First-principles data

r2SCAN+rVV10 predicts that bis(cyclopentadienyl)ruthenium adsorbed on Si(100)-(2×1), with one Cl on each dimer atom (1.18 nm² cell) has a shortest hydrogen–chlorine distance, from the molecule to the surface of 2.92 Å.
r2SCAN+rVV10 predicts that tetrakis(ethylmethylamido)hafnium adsorbed on surface-chlorinated (-111)-oriented monoclinic HfO2 carrying 2.3 terminally bound and 6.9 bridge-bonded Cl per nm² (1.31 nm² periodic slab model) (remark: includes the strain of a crowded layer) has a shortest hydrogen–chlorine distance, from the molecule to the surface of 2.73 Å and a Bader net charge of the adsorbate of 0.04 e.